1. freestanding HfO2 membrane with (001) faces and 2 cation layers, derived from the polar oIII polymorph (Pca2_1), uncapped film with its in-plane lattice relaxed, polar direction c, areas of the unrelaxed cut, sides named by that cut's polarization: HSE06 on r2SCAN+rVV10 geometries (remark: not checked against measurements; the film left that phase as it relaxed, and what it became depends on the search; the k-mesh can miss a band edge) ionisation energy (polarization's positive face) 9.53 eV, ionisation energy (polarization's negative face) 9.53 eV, electron affinity (polarization's positive face) 2.75 eV, electron affinity (polarization's negative face) 2.75 eV, computed band gap (counting any surface states) 6.79 eV
2. free-standing (111) slab of monoclinic (P21/c) ZrO2 with 3 cation layers, F substituted for O at 2 F per O, 4 O replaced per 49 Å² on each face: HSE06 on r2SCAN+rVV10 geometries (remark: not checked against measurements; the k-mesh can miss a band edge) ionisation energy (mean of both faces) 10.63 eV, electron affinity (mean of both faces) 4.98 eV, computed band gap (counting any surface states) 5.65 eV
3. free-standing (011) slab of monoclinic (P21/c) Hf0.5Zr0.5O2 with 10 cation layers, alternating Hf/Zr atomic layers, clean surfaces: r2SCAN+rVV10 (remark: not checked against measurements; the k-mesh can miss a band edge) ionisation energy (mean of both faces) 6.28 eV, electron affinity (mean of both faces) 2.09 eV, computed band gap (counting any surface states) 4.20 eV
4. freestanding rutile-type TiO2 (P42/mnm) nanosheet with (110) faces and a thickness of 3 cation layers, clean slab: r2SCAN+rVV10 (remark: not checked against measurements; the k-mesh can miss a band edge) ionisation energy (mean of both faces) 7.72 eV, electron affinity (mean of both faces) 5.89 eV, computed band gap (counting any surface states) 1.83 eV
5. a free-standing (100) film of 6 cation layers cut from θ (C2/m) Al2O3, indexed on a 11.8 × 2.9 × 5.6 Å cell, 2×1 cell, with 3 HF taken up on each face per 33 Å² cell: one-shot HSE06 on r2SCAN+rVV10 orbitals and geometries (remark: not checked against measurements; some molecules are loosely bound and turn easily; sensitive to the arrangement of H; the k-mesh can miss a band edge) ionisation energy (mean of both faces) 8.94 eV, electron affinity (mean of both faces) 2.35 eV, computed band gap (counting any surface states) 6.58 eV
6. a free-standing (101) film of 6 cation layers cut from tetragonal (P42/nmc) ZrO2, indexed on a 3.6 × 3.6 × 5.2 Å cell, bare, doped with 2 La for Zr and 1 O vacancy per 45 Å² cell, dopants in the outermost cation layer: one-shot HSE06 on r2SCAN+rVV10 orbitals and geometries (remark: not checked against measurements; the k-mesh can miss a band edge) ionisation energy (face near the dopants) 7.45 eV, ionisation energy (far face) 7.88 eV, electron affinity (face near the dopants) 1.93 eV, electron affinity (far face) 2.35 eV, computed band gap (counting any surface states) 5.53 eV
7. a free-standing (10-10) film of 6 cation layers cut from wurtzite (P63mc) ZnO, 2×1 cell, bare: one-shot HSE06 on r2SCAN+rVV10 orbitals and geometries (remark: not checked against measurements; the k-mesh can miss a band edge) ionisation energy (mean of both faces) 7.00 eV, electron affinity (mean of both faces) 4.54 eV, computed band gap (counting any surface states) 2.46 eV
8. a free-standing (110) film of 3 cation layers cut from rutile (P42/mnm) SnO2, bare: r2SCAN+rVV10 (remark: the same calculation in HSE06 missed its lab check; the k-mesh can miss a band edge) ionisation energy (from the bulk band edge, mean of both faces) 8.19 eV
9. a free-standing (001) film of 9 cation layers cut from rutile (P42/mnm) GeO2, bare: r2SCAN+rVV10 (remark: the same calculation in HSE06 missed its lab check; the k-mesh can miss a band edge) ionisation energy (from the bulk band edge, mean of both faces) 7.11 eV